Calculated properties

TiCl2 (R3m) by TASK → calculated band gap E_g 1.01 eV